According to ωB97X-D3(BJ), the addition reaction WO2Cl2 + SiH4 → W(SiH3O)(OH)Cl2 in the gas phase has a Hirshfeld atomic charge on tungsten in reactant 1 of 0.78 e, a second reactant's reacting H–Si bond length of 1.48 Å and a Mayer bond index for the H-Si bond that reacts in the second reactant of 0.96. At the dielectric-dependent range-separated hybrid r2SCAN level, Cl_ads on free-standing monolayer puckered GeS (remark: one charge is never the lowest in HSE06 (negative U); such values missed their lab check) shows an E(+/0) - E_VBM of 1.57 eV, an E_CBM - E(+/0) of 1.89 eV, a charge-state transition energy E(+1/0) on the absolute vacuum scale of -4.57 eV, an E(0/−) - E_VBM of 1.54 eV, an E_CBM - E(0/−) of 1.93 eV and a charge-state transition energy E(0/-1) on the absolute vacuum scale of -4.61 eV. According to ωB97M-V//ωB97X-D3(BJ), gaseous Rh(acac)(C2H4)2 (name: (acetylacetonato)bis(ethylene)rhodium) has a weight of Rh-centered 4d orbitals in the vertical-ionization hole orbital of 86 %, a weight of O-centered 2p orbitals in the vertical-ionization hole orbital of 5 %, a weight of Rh-centered 5s orbitals in the vertical-ionization hole orbital of 4 % and an rms radius of the hole orbital for vertical ionization of 1.2 Å. According to r2SCAN+rVV10 on rescaled rev-vdW-DF2 geometries, Ni in place of one Al atom 2.2 Å below the Al/Ir-terminated IrAl(110) surface (remark: the same calculation in rev-vdW-DF2 missed its lab check on pure metals) has an energy of substituting an atom from ferromagnetic solid nickel for aluminum, with the removed atom going to solid aluminum of 2.48 eV and a segregation energy relative to the equivalent site 4.4 Å below the surface (negative if this site is favored) of -0.07 eV. At the optB88-vdW//r2SCAN+rVV10 level, tetrakis(dimethylamido)titanium adsorbed on bare Mo(110) slab (surface cell area 1.12 nm²) (remark: not checked against measurements) shows a molecular ΔE_ads (negative for binding) of -3.11 eV. According to LAK on r2SCAN geometries, an O atom (bonded to 2 Ga; to 2 Ga and 1 Zn without the defect; 3.88 Å from the defect) at interstitial H (charge +1; as a hydroxyl; nearest metals Ga at 2.3 Å, Ga at 2.6 Å, In at 2.7 Å, Ga at 2.9 Å and Ga at 3.1 Å) in amorphous InGaZnO4 of low density (4.75 g/cm³) (remark: such values missed their lab check; a learned potential made the glass; includes a lasting rearrangement of the glass) has an electric quadrupole coupling constant C_Q of the O-17 nucleus of -4.92 MHz. According to DFT-PBEsol, the P21/c monoclinic phase of Hf0.5Zr0.5O2 with Yb dopants at 18.8% of cation sites and charge-neutralizing O vacancies at 4.69% of sites (zero external stress, random alloy modelled by one Hf13Zr13Yb6O61 SQS) (remark: not checked against measurements; the monoclinic phase is strongly distorted) has a min(a_pc, b_pc, c_pc) of 5.176 Å, an intermediate pseudocubic lattice parameter of 5.187 Å and a longest pseudocubic lattice constant of 5.316 Å. At the PBEsol on HSE06 geometries level, the model's 16 Al atoms bonded to four O in the amorphous Al2O3 in a stack of Al2O3/GaN(0001) (remark: atoms' shifts narrowly missed their lab check; one small model of the interface; the glass has partly ordered; the frozen core made Al's shifts 12% off in test molecules) shows a mean initial-state Al 2p core-level shift (CLS), referenced to the average BE inside the a-Al2O3 of -0.15 eV, a minimum Al 2p binding-energy shift in the initial-state approximation, referenced to the mean line inside the amorphous Al2O3 layer of -0.64 eV and a highest initial-state Al 2p binding energy shift with respect to the average inside the a-Al2O3 of 0.33 eV. At the CCSD(T)//PBE0-D3(BJ) level, the gas-phase reaction SnCl3(NMe2) → SnCl2(NMe2) + Cl shows a bond dissociation enthalpy (BDE) at 298 K of 324.5 kJ mol⁻¹. According to rev-vdW-DF2, Ru(EtCp)(dmpd) adsorbed on Ru(0001) precovered with 1.3 dmpd per nm² (1.59 nm² cell, dmpd: 2,4-dimethylpentadienyl) has a longest intra-adsorbate Ru-C bond length of 2.23 Å and a longest carbon-carbon bond length in the adsorbate of 1.53 Å. At the RPBE level, nickel substituted for silicon at the (110) twin boundary in MnP-structured NiSi (one antisite atom per 0.68 nm²) (remark: not checked against measurements; the fracture surfaces are metastable) shows a Rice-Wang embrittlement energy per antisite atom, negative if embrittling, antisite atom left where cleavage leaves it of 0.30 eV. At the r2SCAN+rVV10 level, polar orthorhombic (Pca21) ZrO2 with La on 12.5% of the cation sites and compensating vacancies on 3.12% of the O sites, with the dopants filling adjacent cation planes in turn, normal to the polar phase's b axis (stress-free, Zr28La4O62 cell, single domain, axis 1 the long one and 3 along the polarization as counted from fluorite) (remark: linear only in small strains; functionals disagree widely) shows a frozen-ion piezoelectric stress coefficient e33 of 0.50 C/m2 and an e33 (internal-strain contribution) of -1.93 C/m2. According to DFT-r2SCAN, amorphous indium-aluminum oxide with a cation ratio of In:Al = 2:1 (remark: a learned potential made the glass; not checked against measurements) has a P(CN = 2) for O of 0 %, a P(CN = 3) for O of 58 %, a P(CN = 4) for O of 42 % and a P(CN = 5) for O of 0 %. At the HSE06 ΔSCF on r2SCAN geometries level, the magnesium–sulfur complex (Mg_Si–S_O) in alpha-quartz SiO2 [No. 154] (charge 0, atom: Mg with 4 O at 1.85 to 2.20 Å, part of the defect) (remark: such values missed their lab check, which had only other elements; the frozen core may make Mg's shifts 10 to 20% too large) shows a Mg 2p BE shift referenced to the magnesium-on-silicon defect with charge -2 of 4.08 eV. At the DFT-HSE06 level, the nitrogen–vacancy pair moving on the arsenic sublattice in GaAs (path: the lowest for long-range travel, charge +1) (remark: a rival form or path lies close; the same calculation in r2SCAN missed its lab check) shows a migration volume ΔV_m = ∂E_m/∂P of 9.4 Å3, a rate of change of the diffusion barrier with equibiaxial tensile strain in the (001) plane, lowest value over orientations of -78 meV/%, a biaxial strain sensitivity of the activation energy for migration, (001) plane, tension positive, signed maximum over orientations of -2 meV/%, a lower limit over orientations of the slope of hopping barrier versus tensile strain, uniaxial loading along [110] of -96 meV/% and an upper limit over orientations of the slope of hopping barrier versus tensile strain, uniaxial loading along [110] of 53 meV/%. At the DFT-r2SCAN level, an O atom (bonded to 1 Ga and 3 Zn; 3.84 Å from the defect) at interstitial H (charge +1; as a hydroxyl; nearest metals Ga at 2.2 Å, Zn at 2.4 Å, Zn at 2.5 Å, Zn at 2.6 Å and Ga at 2.7 Å) in amorphous GaZnO_x (Ga/Zn = 1/1) (remark: not checked against measurements; a learned potential made the glass; without the cell's charged background, about 0.2 eV higher per unit of positive charge; with the core hole its sign may differ) shows an initial-state O 1s binding energy relative to the average for oxygen in the defect-free film of 0.62 eV and an O 1s binding energy shift without final-state effects, relative to the same atom in the absence of the defect of 0.23 eV.